Computed values

PBEsol ΔSCF on r²SCAN geometries run on wurtzite ZnO in P63mc, Na on Zn's site next to a vacancy of O, charge +1, atom: Na with 3 O at 2.15 to 2.18 Å, part of the defect (remark: such values missed their lab check, which had only other elements) finished: core-level Na 1s binding-energy shift (relative to Na on Zn's site at charge -1) = 1.78 eV
r²SCAN ΔSCF run on diamond cubic Si in Fd-3m, B on Si's site next to interstitial Na, charge 0, atom: Na with 1 B at 2.36 Å and 9 Si at 2.48 to 2.77 Å, part of the defect (remark: such values missed their lab check, which had only other elements; one k-point can split like atoms by about 0.3 eV) finished: core-level Na 1s binding-energy shift (relative to interstitial Na at charge +1) = -0.62 eV, initial-state part of the Na 1s shift (relative to interstitial Na at charge +1) = -0.62 eV, final-state (screening) part of the Na 1s shift (relative to interstitial Na at charge +1) = 0.00 eV
r²SCAN ΔSCF run on α-quartz SiO2 in P3_221, Na-S pair (Na_i–S_O), charge -1, atom: Na with 7 O at 2.29 to 2.96 Å, 1 S at 2.54 Å and 2 Si at 2.94 to 2.96 Å, part of the defect (remark: such values missed their lab check, which had only other elements) finished: core-level Na 1s binding-energy shift (relative to interstitial Na at charge +1) = -2.18 eV, initial-state part of the Na 1s shift (relative to interstitial Na at charge +1) = -1.92 eV, final-state (screening) part of the Na 1s shift (relative to interstitial Na at charge +1) = -0.26 eV